Calculated properties

TcCuF6 in No. 148 (+0.75% (0001) biaxial strain) was studied in SevenNet-0 (machine-learned potential), where its E_strain equals 0.088 meV atom⁻¹ and its half-trace of the in-plane stress tensor (compression negative) equals 0.133 GPa.
Within ADP (force field), body-centered cubic niobium metal ((110)-plane biaxial strain: +1.6%, cell clamped out of plane) is found to have an E_strain of 8.836 meV atom⁻¹ and a half-trace of the in-plane stress tensor (compression negative) of 4.544 GPa.
silicon dioxide in No. 1 (+2% strain along the [100] axis, no transverse cell relaxation) was studied in Tersoff (force field), where its E_strain equals 3.429 meV atom⁻¹ and its uniaxial stress σ (positive in tension) equals 2.160 GPa.
Within r²SCAN, Sn3GeO8 in Immm (-2.4% biaxial strain in the (001) plane) (remark: doubtful: two programs disagree under PBEsol) is found to have an E_strain of 27.54 meV atom⁻¹.
Zr2CrWTa4C8 in No. 2 (-3% (001) biaxial strain) was studied in MACE-MPA-0 (machine-learned potential), where its E_strain equals 43.65 meV atom⁻¹ and its half-trace of the in-plane stress tensor (compression negative) equals -21.72 GPa.
wolframite InTaO4 in P2/c (+1.5% shear strain between [100] and [010]) was studied in MACE-MPA-0 (machine-learned potential), where its E_strain equals 0.450 meV atom⁻¹ and its shearing stress (τ) equals 0.770 GPa.
Pd4Ag5 in No. 71 ((100)-plane biaxial strain: +3%, cell clamped out of plane) was studied in EAM (force field), where its E_strain equals 22.60 meV atom⁻¹ and its half-trace of the in-plane stress tensor (compression negative) equals 6.887 GPa.
Within rVV10, C16H4Br4N4 in No. 2 (+2.4% (100) biaxial strain) is found to have an E_strain of 1.686 meV atom⁻¹ and a half-trace of the in-plane stress tensor (compression negative) of 0.730 GPa.
Within PET-MAD-S 1.6 (machine-learned potential), Ag2PdO2 in No. 71 (+2% (010) biaxial strain) is found to have an E_strain of 3.834 meV atom⁻¹ and a half-trace of the in-plane stress tensor (compression negative) of 2.196 GPa.
Cs2PdF3Br in No. 38 (-0.75% (001) biaxial strain) was studied in GGA-PBEsol, where its E_strain equals 0.368 meV atom⁻¹ and its half-trace of the in-plane stress tensor (compression negative) equals -0.279 GPa.
Within GGA-PBEsol, kyanite (Al2SiO5) (+3% strain along the [010] axis, no transverse cell relaxation) (remark: doubtful: two programs disagree under PBEsol) is found to have an E_strain of 8.323 meV atom⁻¹.
Within Stillinger-Weber (force field), Cd6S2SeTe3 in No. 156 (-1.6% (10-10) biaxial strain) is found to have an E_strain of 4.489 meV atom⁻¹ and a half-trace of the in-plane stress tensor (compression negative) of -1.525 GPa.
Within r²SCAN+rVV10, vanadium ditelluride in No. 186 (+1.5% (0001) biaxial strain) (remark: doubtful) is found to have an E_strain of 1.941 meV atom⁻¹ and a half-trace of the in-plane stress tensor (compression negative) of 0.846 GPa.
Within GFN1-xTB (tight binding), B4P3As in No. 156 (shear strain of +3.6% between the [11-20] and [1-100] directions) is found to have an E_strain of 7.043 meV atom⁻¹ and a shearing stress (τ) of 5.114 GPa.
Within DFT-LDA, ScGaAlN3 in P3m1 (+5.4% shear strain between [0001] and [11-20]) is found to have an E_strain of 12.32 meV atom⁻¹ and a shearing stress (τ) of 7.724 GPa.
SrCu2O2 in I41/amd (+3% biaxial strain in the (100) plane) was studied in rigid-ion Morse (force field), where its E_strain equals 12.35 meV atom⁻¹ and its half-trace of the in-plane stress tensor (compression negative) equals 4.405 GPa.
Ga3In4As4Sb3 in No. 160 (+1% (0001) biaxial strain) was studied in MACE-MPA-0 (machine-learned potential), where its E_strain equals 1.847 meV atom⁻¹ and its half-trace of the in-plane stress tensor (compression negative) equals 0.982 GPa.
Within BEEF-vdW, PbSi6CGe6 in No. 8 (-1% (001) biaxial strain) is found to have an E_strain of 2.223 meV atom⁻¹ and a half-trace of the in-plane stress tensor (compression negative) of -1.645 GPa.
Within PET-OMat-S (machine-learned potential), BaLaTi2N5 in No. 123 (uniaxial [001] strain of +1%) is found to have an E_strain of 0.759 meV atom⁻¹ and a uniaxial stress σ (positive in tension) of 1.643 GPa.
Within MACE-MPA-0 (machine-learned potential), MgWN2 in No. 194 (+2% (0001) biaxial strain) is found to have an E_strain of 9.911 meV atom⁻¹ and a half-trace of the in-plane stress tensor (compression negative) of 7.563 GPa.
Within PET-MAD-S 1.6 (machine-learned potential), Ta2Nb5 in No. 139 (+2% (001) biaxial strain) is found to have an E_strain of 4.918 meV atom⁻¹ and a half-trace of the in-plane stress tensor (compression negative) of 2.240 GPa.
CdZnSnO4 in No. 51 (-3% strain along the [001] axis, no transverse cell relaxation) was studied in r²SCAN (remark: doubtful: two programs disagree under PBEsol), where its E_strain equals 8.125 meV atom⁻¹.
Within PET-OMat-S (machine-learned potential), NbAu5 in No. 65 (-1% (001) biaxial strain) is found to have an E_strain of 1.093 meV atom⁻¹ and a half-trace of the in-plane stress tensor (compression negative) of -0.944 GPa.
Within r²SCAN, Ba2HfBiO6 in No. 2 (-2.4% (010) biaxial strain) (remark: doubtful) is found to have an E_strain of 13.84 meV atom⁻¹.
TaMoC2 in No. 187 (shear strain of +2.25% between the [0001] and [11-20] directions) was studied in PET-OMat-S (machine-learned potential), where its E_strain equals 2.904 meV atom⁻¹ and its shearing stress (τ) equals 3.657 GPa.
Within EAM (force field), Co4Pt5Cu in No. 123 (+1% (001) biaxial strain) is found to have an E_strain of 1.252 meV atom⁻¹ and a half-trace of the in-plane stress tensor (compression negative) of 1.515 GPa.
Within TM, cubic BaZrO3 in Pm-3m (-3% biaxial strain in the (110) plane, other dimensions held) is found to have an E_strain of 36.03 meV atom⁻¹ and a half-trace of the in-plane stress tensor (compression negative) of -13.48 GPa.
WCo7 in No. 225 (+2% (001) biaxial strain) was studied in PET-OMat-S (machine-learned potential), where its E_strain equals 6.654 meV atom⁻¹ and its half-trace of the in-plane stress tensor (compression negative) equals 4.531 GPa.
ZrNbCAs in P-3m1 (+1.2% biaxial strain in the (10-10) plane) was studied in PET-OMAD-S (machine-learned potential), where its E_strain equals 4.663 meV atom⁻¹ and its half-trace of the in-plane stress tensor (compression negative) equals 4.056 GPa.
Within vdW-DF2, zinc indium selenide in No. 160 (+2% (0001) biaxial strain) is found to have an E_strain of 5.544 meV atom⁻¹ and a half-trace of the in-plane stress tensor (compression negative) of 1.458 GPa.
zinc blende indium(III) antimonide in No. 216 (-1.6% (110) biaxial strain) was studied in PET-MAD-S 1.6 (machine-learned potential), where its E_strain equals 4.669 meV atom⁻¹ and its half-trace of the in-plane stress tensor (compression negative) equals -1.369 GPa.
Within MACE-MPA-0 (machine-learned potential), Mg2CdZnS4 in No. 156 (+1.2% (0001) biaxial strain) is found to have an E_strain of 2.057 meV atom⁻¹ and a half-trace of the in-plane stress tensor (compression negative) of 1.167 GPa.